When [HfCl₃(OH)₃]²⁻ in aqueous solution (octahedral, S = 0) is calculated with B3LYP-D4/C-PCM with no outer waters, the Hf–Cl bond length is 2.605 Å and the bond length R(Hf–OH) is 2.036 Å. We ran PBE0-D3(BJ)//ωB97X-D3(BJ) on gaseous SeHCl (name: chlorohydridoselenium) (remark: not checked against measurements) and found that its vertical ionization potential is 9.46 eV, its ionization energy (adiabatic) is 9.37 eV, its vertical EA is 0.46 eV and its vertical detachment energy (VDE) of the anion is 3.12 eV. We ran RPBE//rev-vdW-DF2 on the SiCl₂/Ru(0001) adsorption system (remark: the same calculation in rev-vdW-DF2 missed its lab check on binding energies) and found that its harmonic-oscillator adsorption free energy at 10 Pa, 200 °C is -1.19 eV, its harmonic-oscillator adsorption free energy at 10 Pa, 300 °C is -0.93 eV and its harmonic-oscillator adsorption free energy at 10 Pa, 400 °C is -0.68 eV. We ran HSE06//r2SCAN+rVV10 on the removal of one surface atom as GeH2(g) on Si₀.₅Ge₀.₅(100)-2×1 with one H per dimer atom, post-adsorption of 3.3 HF/nm² (surface unit cell of 1.23 nm²) (remark: not checked against measurements; a rebuilt layer, which a real surface needn't reach; an upper bound; one random arrangement of the alloy) and found that its E_rem, lowest value among the sites found, any ligands sourced from the surface is 2.72 eV. We ran HSE06 on V_O near an interface of HfO₂/SiO₂/Si(001) (in SiO₂ (amorphous), 0.1 Å away from its boundary with the upper (001) side of the Si slab, interface no. 1, site with 2-fold silicon coordination) (remark: one site in one model; one charge is only metastable; this method missed its lab check; includes rebonding) and found that its vertical transition level relative to the Si valence band maximum, q = -1 → 0 is 0.70 eV, its E_relax after vertical transition (-1 → 0) is 2.43 eV and its configuration-coordinate difference ΔQ between the 0 and -1 charge states is 8.7 amu^½ Å. We ran r2SCAN on r2SCAN+rVV10 geometries on one Ne atom in Si₂₂C₂₂O₃₃H₆₆ supercell representing low-k OSG (SiCOH) with one terminal methyl per Si (in the limiting constriction of one cell, whose centre lies 1.87 Å from the nearest atom of the undistorted network, shortest contact 2.29 Å for Ne···H) (remark: not checked against measurements; the glass is a bond-switching model; the gas only turns or shifts at the saddle) and found that its permeation barrier (highest point on the lowest-barrier path through the glass, relative to the free gas) is 0.10 eV and its bottleneck energy of the easiest diffusion path through the glass, relative to the most stable site is 0.16 eV. When the removal of one surface atom as HfF4(g) on initially bare amorphous HfO2, after adsorbing 15.1 HF per nm² (1.20 nm² cell) is calculated with RPBE//r2SCAN+rVV10 (remark: not checked against measurements; a rebuilt layer, which a real surface needn't reach; an upper bound; one patch of a glass that a learned potential made), the E_rem, lowest value among the sites found, any ligands sourced from the surface is 1.16 eV. When a Zn atom (bonded to 3 O; to 5 O without the defect; 2.45 Å from the defect) at an O vacancy (charge +2; the missing O was bonded to 1 In and 3 Zn; nearest metals Zn at 2.2 Å, In at 2.2 Å, Zn at 2.4 Å, Zn at 2.5 Å and Zn at 3.3 Å) in amorphous InGaZnO₄ is calculated with r²SCAN (remark: not checked against measurements; a learned potential made the glass; without the cell's charged background, about 0.2 eV higher per unit of positive charge; with the core hole its sign may differ), the initial-state chemical shift of the Zn 1s binding energy from its mean in the defect-free film is 0.79 eV and the initial-state Zn 1s core-level shift (CLS) from the same atom's binding energy in the pristine structure is 0.93 eV.